MoSi2-type Pd2Hf | HSE06 | N(E) within ~0.2 eV of EF 0.474 states/eV per atom | Fermi-surface average of vF 5.127 10⁵ m/s
cubic ZnBeB (F-43m) | LDA | N(E) within ~0.2 eV of EF 0.271 states/eV per atom | Fermi-surface average of vF 9.780 10⁵ m/s
MoTiSe2Te2 (P2/m) | LDA | N(E) within ~0.2 eV of EF 0.769 states/eV per atom
NiSnSb (Pmn21) | HSE12s | N(E) within ~0.2 eV of EF 0.266 states/eV per atom
1T-TiTe2, applied [1-100]–[11-20] shear of +1.5% | r2SCAN+D3(BJ)-ATM | N(E) within ~0.2 eV of EF 0.428 states/eV per atom | Fermi-surface average of vF 3.914 10⁵ m/s | elastic strain energy 0.569 meV/atom | shear component of the stress tensor 0.459 GPa
tetragonal In2TaTi3 (P4/mmm), pressure: 5 GPa | HSE06 | N(E) within ~0.2 eV of EF 0.327 states/eV per atom
monoclinic Mo2Ti2C3 (C2/m) | LDA | N(E) within ~0.2 eV of EF 0.385 states/eV per atom
tetragonal SnGe4C (I-4m2), under biaxial strain of +1.5% in the (001) plane | HSE06 (remark: doubtful: the average over energy may be far from the value at the Fermi level itself, and can even change the other way) | N(E) within ~0.2 eV of EF 0.072 states/eV per atom
cubic YLa3O (Pm-3m), cell parameters taken from La3InO | PBEsol (remark: doubtful) | N(E) within ~0.2 eV of EF 0.821 states/eV per atom
cubic PtCo3 (Pm-3m) | WC | N(E) within ~0.2 eV of EF 1.223 states/eV per atom | Fermi-surface average of vF 3.226 10⁵ m/s | spin polarization near the Fermi level -68.94 % | maximum atom-resolved spin moment 1.808 μ_B
hexagonal RuScGe (P-62m) | r2SCAN+rVV10 | N(E) within ~0.2 eV of EF 0.274 states/eV per atom
orthorhombic TiNbSi4 (Amm2) | LDA | N(E) within ~0.2 eV of EF 0.445 states/eV per atom
cubic MoV2Ti (Fm-3m), cell parameters taken from TiNb2Mo | OFR2 (remark: doubtful) | N(E) within ~0.2 eV of EF 1.105 states/eV per atom | Fermi-surface average of vF 3.132 10⁵ m/s | spin polarization near the Fermi level -34.64 % | maximum atom-resolved spin moment 1.200 μ_B
hexagonal ordered Cd2PtIn0.5Al0.5 (P-6m2) | r2SCAN+SOC | N(E) within ~0.2 eV of EF 0.209 states/eV per atom
monoclinic VSc2C2 (C2/c) | optB86b-vdW | N(E) within ~0.2 eV of EF 0.556 states/eV per atom
infinite-layer CuCaO2 | PBEsol+D3(BJ) | N(E) within ~0.2 eV of EF 0.177 states/eV per atom | Fermi-surface average of vF 6.677 10⁵ m/s